Compound  Symmetry  Case  Functional  Remark  Result  measured
tetragonal intermetallic Mg₂Pt (101) surface  I4/mcm, No. 140  -  DFT (r2SCAN)  -  surface energy 1.21 J/m2  -
cation-first InAs/GaIn₃PAs₃ interface with GaIn₃PAs₃ under +1% strain  -  -  HSE06 with PBE spin-orbit shift and PBE potential alignment  positive if it keeps its carrier in the second material  valence band offset -0.134 eV; conduction band offset -0.161 eV  -
HfN on nitride planes Al·Al·Al·Ga·Ga·Ga·Al·Al·Ga·Ga·Ga on GaN at +0% strain, In in channel plane 5  -  -  Ours   (LDA)  planes in order from the GaN  sheet density 17.1 10¹²/cm²; mean barrier height 0.964 eV; least buckling of a nitride plane 0.55 Å; depth of the electron gas 9.55 Å; subband splitting 0.850 eV  -
cubic palladium mercury hydride Pd₃HgH  Pm3̄m, No. 221  -  r2SCAN+rVV10  -  density 13.14 g/cm³; energy above competing phases -45 meV/atom; cohesive energy 3.50 eV/atom; states at Fermi level 0.60 per eV per atom  -
Sn–V_O–Sc complex (threefold O site) in HfO₂ at Δμ(O) = −2 eV  -  -  VASP (PBEsol, Makov-Payne)  -  depth of the first electron 1.56 eV; relaxation energy of the first electron 1.37 eV; optical depth of the first electron 2.92 eV; binding energy 1.33 eV  -
Hf₂CS MAX phase (0001) surface  -  -  r2SCAN+rVV10  -  surface energy 1.91 J/m2  -
RbAu2Ge2  Cmcm  -  DFT-PBE  -  density 7.45 g/cm³; energy above competing phases 41 meV/atom; cohesive energy 3.05 eV/atom; states at Fermi level 0.28 per eV per atom  -
SiC: 4H-SiC with 3 Cl and 1 Si added, in charge state +2, structure 4fd6a9  -  -  DFT (r2SCAN)  -  energy from the start -5.37 eV  -
Ta-doped WS₂ (10^20.6 cm⁻³) grown at 600 °C with an anion share of 0.3  -  -  VASP (PBEsol)  -  log10 of the holes per cm³ 20.60; log10 of the solubility per cm³ 20.67; supersaturation -0.0446 eV  -
monoclinic HgFe₁₂O₁₃Cl₁₂  P2₁/m, No. 11  -  r2SCAN+U+rVV10  -  largest atomic moment 3.91 μB; magnetisation 0.00 T; lead of parallel spins over the best other order -110 meV per magnetic atom  -
wurtzite cobalt(II) oxide  -  neutral O vacancy defect, O-rich regime  r2SCAN+U  -  formation energy 4.48 eV  -
3R-Lu₂CCl₂  -  -  r2SCAN+rVV10  -  formation energy -1.88 eV/atom  -
orthorhombic Tl₂PdCl₃F  Amm2, No. 38  -  hybrid DFT (HSE06)  -  calculated band gap 2.03 eV  -
rhombohedral calcium bismuth iodide Ca₂BiI  R3̄m, No. 166  -  r2SCAN+rVV10  -  volume 35.1 Å³/atom  -
orthorhombic AlVO₄ (aluminum vanadate)  Cmcm, No. 63  -  r2SCAN+rVV10  -  formation energy -2.88 eV/atom  -
monoclinic PbGeS₃  P2₁/c, No. 14  -  r2SCAN+rVV10  -  formation energy -0.55 eV/atom  -
AlP on SiGe3 at −0.5% strain, cation first, with Sb–Zn pairs  -  -  DFT-PBEsol  -  size of the barrier's strain 2.13 %  -
4H polytype of SiC containing 10^18.4 Al dopant atoms/cm³ after 2100 °C growth in a 10^−1 bar hydrogen ambient with anion share 1 followed by annealing at 1200 °C  -  -  VASP (PBEsol with hybrid band edges)  hydrogen from H2 or its compound with the anion, whichever gives it the lower chemical potential; in holes, at the solubility limit  log10 of the doping limit per cm³ 17.86  -
tetragonal rubidium calcium hydride Rb₂CaH₄  I4/mmm, No. 139  -  hybrid DFT (HSE06)  -  calculated least direct gap 4.42 eV  -
orthorhombic lead hafnium oxide Pb₂HfO₆  Pbcn, No. 60  -  HSE06+D3  -  volume 12.8 Å³/atom  -
monoclinic intermetallic Ba₂Pd₂In  C2/c, No. 15  -  DFT (r2SCAN)  -  magnetic moment 0.00 μB/atom  -
monoclinic Fe₂SiP (111) surface  P2₁, No. 4  -  learned potential, on a structure that it relaxed and DFT didn't  -  adsorption energy of C by a learned potential, which relaxed the structure 2.04 eV; adsorption energy of O by a learned potential, which relaxed the structure -0.51 eV; adsorption energy of C less that of O by a learned potential, which relaxed the structure 2.55 eV  -
tetragonal TiNF (titanium nitride fluoride)  P4/nmm, No. 129  -  hybrid DFT (HSE06)  -  calculated band gap 1.51 eV  -
ZrHg3  Pm-3m  -  DFT-PBE  -  formation energy -0.09 eV/atom  -
tetragonal PbBiO₂I (lead bismuth oxyiodide)  I4mm, No. 107  -  rev-vdW-DF2  -  magnetic moment 0.00 μB/atom  -
Hf3Ti2Sn3  P63/mcm  -  DFT (r2SCAN)  -  formation energy -0.48 eV/atom  -
orthorhombic Rb₃PS₄ (rubidium tetrathiophosphate)  Pnma, No. 62  -  an estimate of Eu²⁺'s light (r2SCAN+U ΔSCF and a learned potential's force constants, scaled to measurement)  -  estimated energy of Eu²⁺'s 5d-4f emission 2.18 eV  -
rhombohedral LiInO₂ (lithium indium oxide)  R3̄m, No. 166  -  DFT (r2SCAN)  -  hole self-trapping energy 0.52 eV; depth of the self-trapped hole's level 1.54 eV  -
orthorhombic neptunium tin silicide Np₃Sn₅Si₂  Cmmm, No. 65  -  DFT (r2SCAN)  -  magnetic moment 0.00 μB/atom  -
hexagonal EuF₃ (europium(III) fluoride)  P6₃/mmc, No. 194  -  DFT (r2SCAN)  -  formation energy -3.97 eV/atom  EuF3 (Pnma): formation enthalpy = -1571 kJ/mol, or -4.071 eV/atom (298 K)
GaSb with 40% AlSb, doped with 10^18.2 cm⁻³ Be, grown at 400 °C with anion share 0.6 and 10^−3 bar of hydrogen, annealed at 350 °C  -  -  Ours   (r2SCAN)  -  log10 of the holes per cm³ 18.20; acceptor level 0.0177 eV; supersaturation -0.431 eV  -
SiO₂(0.7 nm)/HfO₂(2.3 nm)/ZrN heterostructure having 2 Al and 1 Zr in its capping plane, 3 atom(s) missing from its oxygen plane, 4 missing from its contact plane and 3 O incorporated in its second plane  -  -  Ours   (LDA)  -  threshold voltage 0.0989 V; log10 of the gate leakage -5.19 A/cm²; effective work function 4.31 eV; work of separation 6.33 J/m²  -